DFT results

rev-vdW-DF2 gives NH₂ adsorbed on Al-terminated theta-CuAl₂(001) (remark: this method missed its lab check) a formation energy relative to NH₃(g) and H₂(g) of -1.25 eV.
DD-PBE0 predicts that interstitial molecular O₂ in amorphous In-Ga-Zn-O with In:Ga:Zn of 1:2:1 (adjacent to a void, where the charge 0 state is a triplet O₂ molecule with no metal bound to either O, Fermi energy at the conduction band edge, relative to gaseous O₂) (remark: a learned potential made the glass; not checked against measurements, and a related check on crystals missed; without dispersion; one site in one model) has a formation energy in charge state 0 of 0.54 eV, a formation energy in charge state -1 of -0.47 eV and a formation energy in charge state -2 of -1.16 eV.
RPBE//rev-vdW-DF2 gives the SiH₂Cl adsorbate on a tetragonal MoSi₂(112) slab with Si termination and a pre-existing F adlayer of 14.5 atoms nm⁻² (periodic surface cell of 1.24 square nanometres) (remark: the same calculation in rev-vdW-DF2 missed its lab check on clean surfaces; the surface itself rearranges; the layer rearranges into a higher form than its reference, and a lower one may exist; the layer has a lower arrangement that the search missed; may include a further rebuilding of the surface) a formation energy referenced to gas-phase SiH₄, HCl and H₂ of 0.26 eV.
HSE06 (relaxed in HSE06) predicts that a substitutional fluorine impurity (F_O) in amorphous In-Ga-Zn-O of composition In:Ga:Zn = 2:2:1 (O site originally coordinated by two Ga (1.83, 1.87 Å) and one In (2.19 Å), Fermi level at the CBM, referenced to ½F₂ and ½O₂) (remark: a learned potential made the glass; not checked against measurements; one site in one model) has a formation energy in charge state +1 of -0.57 eV and a formation energy in charge state -1 of 0.51 eV.